First-principles data

* Sr<sub>2</sub>ZrTaO<sub>6</sub> (Fm-3m, no. 225): HSE06 average DOS within approximately ±0.4 eV of the Fermi level 0.167 states/eV per atom, polycrystalline shear modulus in the Voigt-Reuss-Hill approximation 84.49 GPa, Hill Young's modulus E<sub>H</sub> 219.7 GPa, C11 371.6 GPa, C12 88.97 GPa, C44 59.07 GPa
* TaNbMo2C2 (P3m1), Zr substituting for Ta, 1 in 4: LDA average DOS within approximately ±0.4 eV of the Fermi level 0.394 states/eV per atom
* Ta<sub>3</sub>MoAs<sub>4</sub>P<sub>4</sub> (Cm, no. 8), neutral vacancy on the arsenic sublattice (site 2 of 4), 36-atom cell: optB88-vdW average DOS within approximately ±0.4 eV of the Fermi level 0.249 states/eV per atom
* NiAuIn<sub>4</sub> (P4/mmm, no. 123): AM05 average DOS within approximately ±0.4 eV of the Fermi level 0.400 states/eV per atom
* La2Pt6PdB (R-3m), Ni substituting for Pt, 1 in 24: HSE06 average DOS within approximately ±0.4 eV of the Fermi level 0.386 states/eV per atom
* C15 NbCo<sub>2</sub>: WC average DOS within approximately ±0.4 eV of the Fermi level 1.537 states/eV per atom
* BaPd3Ga4 (P4/mmm), Au substituting for Pd (8-fold site), 16.7% Au: r²SCAN+D3(BJ)-ATM average DOS within approximately ±0.4 eV of the Fermi level 0.403 states/eV per atom
* Sc<sub>8</sub>C<sub>3</sub>O (R-3m, no. 166), indium substitutional on scandium (next to 3 C), 1 in 16: GGA-PBEsol average DOS within approximately ±0.4 eV of the Fermi level 0.712 states/eV per atom